Task: estimate the r2SCAN+rVV10 with HSE06 band edges result for Ia-3 La2O3(110) on P4mm BaTiO3(110).
Answer: band offset VBM(film) − VBM(substrate) -0.154 eV and band offset CBM(film) − CBM(substrate) 1.47 eV

Task: estimate the r2SCAN+rVV10 with HSE06 band edges result for rhombohedral In₆WO₁₂ (112̄0) covered by hexagonal NbN (101̄0) (remark: this method failed a lab check: a barrier's change between two metals on one substrate).
Answer: electron injection barrier 0.686 eV and hole injection barrier 3.03 eV

Q: What does r2SCAN+rVV10 give for the hexagonal YGa₂ (0001)/cubic CoSi₂ (111) interface?
A: The work of separation (WoS) is 2.77 J/m2, the shortest interatomic distance across the interface is 2.76 Å and the Φ(film) − Φ(substrate) is -1.95 eV.

Task: estimate the r2SCAN+rVV10 with HSE06 band edges result for cubic GaSb (110) covered by cubic AcH₂ (110) (remark: this method failed a lab check: a barrier's change between two metals on one substrate).
Answer: electron injection barrier 0.165 eV and hole injection barrier 0.449 eV

Q: What does r2SCAN+rVV10 give for the rhombohedral KErS₂ (101̄4)/β-BeO₂H₂ (011) interface?
A: The work of separation (WoS) is 0.664 J/m2, the shortest interatomic distance across the interface is 2.06 Å and the interface dipole barrier is -0.161 eV.

Q: What does r2SCAN+rVV10 with HSE06 band edges give for orthorhombic Sc₂S₃ (001) covered by body-centered cubic Nb (110) (remark: this method failed a lab check: a barrier's change between two metals on one substrate)?
A: The electron injection barrier is 0.212 eV and the hole injection barrier is 1.72 eV.

Task: estimate the r2SCAN+rVV10 result for the orthorhombic MoGe₂ (001)/orthorhombic Cu₂SnTe₃ (010) interface.
Answer: work of separation (WoS) 1.82 J/m2, shortest interatomic distance across the interface 2.36 Å and Φ(film) − Φ(substrate) -0.240 eV

Task: estimate the r2SCAN+rVV10 result for Ir(001) on TiO2(100) (rutile structure).
Answer: metal–substrate distance 1.57 Å

Q: What does HSE06+SOC give for the GaAs–Ge₀.₉₆₈₇₅Si₀.₀₃₁₂₅ heterointerface on a (110) GaAs substrate?
A: The band offset VBM(first layer) − VBM(second layer) is -0.568 eV, the calculated band gap of the first layer is 1.30 eV and the calculated band gap of the second layer is 0.720 eV.

Task: estimate the r2SCAN result for a film of Zr on Si (111).
Answer: interfacial energy γ -1.34 J/m2

Q: What does r2SCAN+rVV10 give for the rock-salt NbN (100)/NaCl-type TbAs (100) interface?
A: The work of separation (WoS) is 1.13 J/m2, the shortest interatomic distance across the interface is 2.56 Å and the Φ(film) − Φ(substrate) is -0.779 eV.

Q: What does r2SCAN+rVV10 give for P63/mmc ZrNi3(10-11) on Pmc21 ScAlN2(010) [wurtzite (10-10)] (remark: this method failed a lab check: work of separation)?
A: The work of separation (WoS) is 2.96 J/m2.

Task: estimate the r2SCAN+rVV10 with HSE06 band edges result for rhombohedral Y₆WO₁₂ (112̄0) covered by face-centered cubic Au (100), fit 2 (remark: this method failed a lab check: a barrier's change between two metals on one substrate).
Answer: electron injection barrier 2.44 eV and hole injection barrier 1.98 eV

Q: What does r2SCAN+rVV10 with HSE06 band edges give for hexagonal CdSe (101̄0) covered by monoclinic CaTiSiO₅ (100)?
A: The band offset VBM(film) − VBM(substrate) is -2.53 eV and the band offset CBM(film) − CBM(substrate) is 0.745 eV.

Q: What does r2SCAN+rVV10 give for the tetragonal Ni₂B (110)/monoclinic LuNbO₄ (010) interface (remark: this method failed a lab check: work of separation)?
A: The work of separation (WoS) is 1.34 J/m2.

Q: What does r2SCAN+rVV10 with HSE06 band edges give for P-3m1 MgBe2N2(0001) on 4H SiC(10-10)?
A: The band offset VBM(film) − VBM(substrate) is -1.51 eV and the band offset CBM(film) − CBM(substrate) is 0.771 eV.

Q: What does r2SCAN+rVV10 give for the cubic Nb₃Pt (100)/tetragonal CoPt (001) interface?
A: The work of separation (WoS) is 5.04 J/m2, the shortest interatomic distance across the interface is 2.69 Å and the Φ(film) − Φ(substrate) is -0.861 eV.

Task: estimate the r2SCAN+rVV10 result for Fm-3m Cu(100) on I4/mcm Hf2Si(001).
Answer: work of separation (WoS) 3.61 J/m2, shortest interatomic distance across the interface 2.58 Å and Φ(film) − Φ(substrate) 0.255 eV

Q: What does r2SCAN give for ScHf₅N₆ (C2/m, monoclinic)?
A: The energy released on reaction with solid magnesium is 0.00 eV per Mg atom and the first-step magnesium uptake by weight of starting material is 0.0 %.

Task: estimate the r2SCAN+rVV10 result for the TaN (101̄0) [P6̄m2]/half-Heusler HoNiSb (100) interface (remark: this method failed a lab check: work of separation).
Answer: work of separation (WoS) 1.98 J/m2

Task: estimate the r2SCAN+rVV10 result for the hexagonal Hf (0001)/cubic LuMg (100) interface.
Answer: work of separation (WoS) 2.88 J/m2, shortest interatomic distance across the interface 2.98 Å and Φ(film) − Φ(substrate) 1.49 eV

Task: estimate the r2SCAN+rVV10 result for Fm-3m SrTe(100) on Fm-3m NaI(100), fit 2.
Answer: work of separation (WoS) 0.219 J/m2, shortest interatomic distance across the interface 3.45 Å and interface dipole barrier 0.190 eV

Task: estimate the r2SCAN with HSE06 band edges result for a film of Fe on CdS (0001) (remark: this method failed a lab check: a barrier's change between two contacts on one III–V crystal; this method failed a lab check: a barrier's change between two nitrides or other such compounds on Si or Ge).
Answer: electron injection barrier 0.177 eV and hole injection barrier 1.99 eV

Q: What does r2SCAN+rVV10 give for the cubic TiW (111) [bcc (111)]/rhombohedral Bi₂Te₃ (0001) interface?
A: The shortest interatomic distance across the interface is 2.69 Å and the interface dipole barrier is -1.00 eV.

Task: estimate the r2SCAN+rVV10 result for the monoclinic MoO₂ (101̄)/rhombohedral InBO₃ (101̄1) interface.
Answer: shortest interatomic distance across the interface 2.03 Å and interface dipole barrier 1.61 eV

Q: What does r2SCAN+rVV10 give for the orthorhombic ScGe₂ (010)/MAX-phase Zr₂InN (0001) interface?
A: The work of separation (WoS) is 4.42 J/m2, the shortest interatomic distance across the interface is 2.67 Å and the Φ(film) − Φ(substrate) is 0.532 eV.

Q: What does r2SCAN+rVV10 give for the cubic Co₂MnSi (110)/delafossite PtCoO₂ (011̄2) interface?
A: The work of separation (WoS) is 2.77 J/m2, the shortest interatomic distance across the interface is 1.81 Å and the Φ(film) − Φ(substrate) is -0.340 eV.

Task: estimate the GW (G0W0 from r2SCAN) result for Ba₄Bi₂O (I4mm, tetragonal) (start: r²SCAN).
Answer: calculated bandgap 1.40 eV

Q: What does r2SCAN+rVV10 give for P41212 SiO2(101) on I41/a SrAu2O4(110)?
A: The work of separation (WoS) is 2.68 J/m2, the shortest interatomic distance across the interface is 1.62 Å and the interface dipole barrier is 2.96 eV.

Task: estimate the r2SCAN result for the a-Al₂O₃/Os₃Ni interface (remark: a learned potential made the glass; this method failed a lab check: effective work function on HfO₂).
Answer: EWF 4.49 eV

Q: What does r2SCAN+rVV10 with HSE06 band edges give for trigonal La₂O₃ (0001) covered by rhombohedral KTbS₂ (0001) (remark: 4f levels left out)?
A: The band offset VBM(film) − VBM(substrate) is 3.25 eV and the band offset CBM(film) − CBM(substrate) is 1.12 eV.

Task: estimate the r2SCAN+rVV10 result for the tetragonal Ta₂Se (001)/tetragonal La₂O₂Te (101) interface (remark: this method failed a lab check: work of separation).
Answer: work of separation (WoS) 0.501 J/m2